DFT results

formula	symmetry	case	functional	mh* (harmonic average over directions) [m0]	energy difference ΔE with respect to the unstrained lattice [meV atom⁻¹]	mean biaxial stress (tension positive) [GPa]
Mo2VReS8	No. 44	biaxial ε∥ = -2.4%, (010) plane	rev-vdW-DF2	1.098	18.30	-7.082